HSE06 gives W on the Hf site neighboring Al on the Zr site in HfO$_4$Zr (Pc, No. 7) (polar orthorhombic phase, Hf and Zr in alternate (001) planes, charge +2, spin 1/2, about C1 symmetry, nucleus: W with 7 O at 1.83 to 2.20 Å, part of the defect, 3.27 Å from the atom with the most spin) (remark: transition-metal guests' couplings missed their lab check; the PAW potential made test molecules' isotropic parts too large; the isotropic part lacks core polarization; in a test radical the isotropic part was over 25% off the all-electron value) a principal ¹⁸³W hyperfine coupling constant (smallest in magnitude) of -1.32 MHz, a ¹⁸³W A-tensor principal component with the second-largest absolute value of -1.81 MHz and a largest-magnitude ¹⁸³W HFC principal component of -1.95 MHz.